Calculated properties

compound & system & functional & remark & result \\
\hline
non-crystalline HfO₂ with 6.7 surface OH groups per square nanometer & reaction Hf(NEtMe)4 → HfC12H32N4(H)* (in which the surface's O-H bond parts, with what it took from the surface in brackets; Hf(NEtMe)4 = tetrakis(ethylmethylamido)hafnium) at a full inhibitor layer of acetylacetone (enol) (bound by Hacac + OH* → C5H7O2* + H2O; 3.3 per nm²), 1.19 nm² cell, gas at 10 Pa & transition-state theory on HSE06-D3(BJ)//r²SCAN+rVV10 & not checked against measurements; a product has no bond to the surface, and might desorb; crowded by its periodic images; one patch of a glass that a learned potential made; the product can fall back, so it assumes a further step that takes 1 s; with estimated vibrations & log10 of the site-normalized net reaction rate in s⁻¹ at 150 °C, with competing channels neglected -27.3; log10 of the site-normalized net reaction rate in s⁻¹ at 250 °C, with competing channels neglected -25.6; log10 of the site-normalized net reaction rate in s⁻¹ at 350 °C, with competing channels neglected -24.4 \\
W(110) with a (2×1) array of threefold-coordinated O adatoms at a coverage of 0.5 ML & bis(ethylcyclopentadienyl)ruthenium adsorbed on a full inhibitor layer of (dimethylamino)trimethylsilane (bound by SiMe3(NMe2) → SiC3H9* + C2H6N*; 1.2 per nm²), less one molecule per cell,, 1.70 nm² cell & r²SCAN+rVV10 & - & minimum H(molecule)–W(surface) distance 2.84 Å; z-position of the precursor Ru relative to the top heavy atom of the undisturbed layer 1.3 Å; net Bader charge of the adsorbed molecule -0.01 e \\
clean TiN(100) surface & reaction Mo(cht)(CO)3 → Mo(cht)(CO)2* + CO* (and then CO leaves to the gas; Mo(cht)(CO)3 = tricarbonyl(cycloheptatriene)molybdenum) at a full inhibitor layer of ethanol (bound by EtOH → C2H5O* + ½ H2; 6.7 per nm²), 1.78 nm² cell, gas at 10 Pa & transition-state theory on rev-vdW-DF2//r²SCAN+rVV10 & not checked against measurements; a higher saddle may lie on the way; from a constrained structure, not a true saddle; its electronic state is in doubt; with estimated vibrations & Arrhenius parameter Ea for the rate constant from the adsorbed state at 250 °C 2.40 eV; base-10 logarithm of the unimolecular rate constant from the adsorbed state in s⁻¹ at 250 °C -12.3 \\
Cu(111) (clean surface) & bis(acetylacetonato)dicarbonylruthenium adsorbed on a full inhibitor layer of aniline (bound by aniline → C6H6N* + ½ H2; 5.4 per nm²), 1.48 nm² cell, gas at 10 Pa & transition-state theory on optB88-vdW//r²SCAN+rVV10 & not checked against measurements; with estimated vibrations & log10 of the fractional coverage of physisorbed or chemisorbed intact molecules in equilibrium with the gas at 250 °C, not counting reactions -8.9 \\
amorphous SiO2 with 4.1 OH per nm² & trimethylgallium adsorbed on a full inhibitor layer of (dimethylamino)trimethylsilane (bound by SiMe3(NMe2) + H* → SiC3H9* + C2H7N; 2.8 per nm²), less one molecule per cell,, 1.45 nm² cell & transition-state theory on r²SCAN+rVV10 & not checked against measurements; one patch of a glass that a learned potential made; the slab has a lower form; with estimated vibrations & log10 of the molecular desorption rate constant in s⁻¹ at 150 °C 11.7 \\
bare Ru(0001) & reaction CCTBA → C12H9Co2O6* + H* (by C-H scission; CCTBA = dicobalt hexacarbonyl tert-butylacetylene) at a full inhibitor layer of (dimethylamino)trimethylsilane (bound by SiMe3(NMe2) → SiC5H14N* + ½ H2; 1.9 per nm²), less one molecule per cell,, 1.57 nm² cell & optB88-vdW//r²SCAN+rVV10 & not checked against measurements & ΔE_rxn (separated reactants → adsorbed products) -6.69 eV \\
Mo(110) (clean surface) & reaction MoO2Cl2 → MoO2Cl2* (between the inhibitors) at a full inhibitor layer of CF3C2H4SH (bound by CF3C2H4SH → C3H4SF3* + ½ H2; 5.9 per nm²), less one molecule per cell,, 1.54 nm² cell, gas at 10 Pa & transition-state theory on rev-vdW-DF2//r²SCAN+rVV10 & not checked against measurements; from a constrained structure, not a true saddle; the reference layer relaxed to a lower form; the top may be a constrained point on the way into the layer; with estimated vibrations & Arrhenius parameter Ea for the rate constant from the adsorbed state at 400 °C 0.79 eV; base-10 logarithm of the unimolecular rate constant from the adsorbed state in s⁻¹ at 400 °C 6.2; log10(k_−1/s⁻¹) for the reverse step at 400 °C -8.6; log10 of the reactive uptake coefficient at 400 °C -8.9 \\
OH-passivated 4H-SiC(0001) (one Si–OH bond per topmost Si) & methoxo(methyl)bis(methylcyclopentadienyl)hafnium adsorbed, 0.98 nm² cell & rev-vdW-DF2//r²SCAN+rVV10 & not checked against measurements; on the hexagonally stacked one of this polytype's two terraces & molecular adsorption energy (negative if bound) -0.70 eV \\
β-Si3N4(0001) with 6.0 OH and 6.0 NH per nm², carrying the product of O-H* + Mo(C6H6)2 → O-Mo(C6H6)(C6H6·H)* & reaction Mo(C6H6)(C6H6·H)* + H2 → Mo(C6H6·H)(H2)* + C6H6 (with the co-reactant's H-H bond parted), 1.50 nm² cell, gas at 10 Pa & transition-state theory on optB88-vdW//r²SCAN+rVV10 & not checked against measurements; a lower path may exist; a structure isn't fully relaxed; its electronic state is in doubt; the saddle may be that of another motion; the slab has a lower form & Arrhenius parameter Ea for the rate constant from the adsorbed state at 250 °C 0.88 eV; base-10 logarithm of the unimolecular rate constant from the adsorbed state in s⁻¹ at 250 °C 3.7; log10(k_−1/s⁻¹) for the reverse step at 250 °C 3.9; log10 of the reactive uptake coefficient at 250 °C -8.9 \\
amorphous Al2O3 with 7.2 F per nm² & reaction Ru(tmm)(CO)3 → Ru(tmm)(CO)2* + CO (Ru(tmm)(CO)3 = tricarbonyl(trimethylenemethane)ruthenium) at a full inhibitor layer of aniline (bound by aniline → aniline*; 0.9 per nm²), 1.11 nm² cell & HSE06-D3(BJ)//r²SCAN+rVV10 & not checked against measurements; one patch of a glass that a learned potential made; the slab has a lower form & ΔE_rxn (separated reactants → adsorbed products) 0.82 eV; reaction energy to the fully separated products, referenced to the separated reactants 1.07 eV \\
dimerized (100) face of Si₀.₅Ge₀.₅ (2×1 reconstruction, every dimer atom singly Cl-terminated) & Si3H8 adsorbed, 1.22 nm² cell & ωB97M-V//r²SCAN+rVV10 & not checked against measurements; one random arrangement of the alloy & molecular adsorption energy (negative if bound) -0.39 eV \\
bare cubic TaN(100), distorted & reaction HfCl4 → HfCl3* + Cl* at a full inhibitor layer of 3-hexyne (bound by hexyne → C6H9* + ½ H2; 3.2 per nm²), 1.54 nm² cell & optB88-vdW//r²SCAN+rVV10 & not checked against measurements; its electronic state is in doubt; the ideal slab's distortion is peculiar to this cell; the inhibitors move aside, over an unknown barrier & ΔE_rxn (separated reactants → adsorbed products) 0.47 eV \\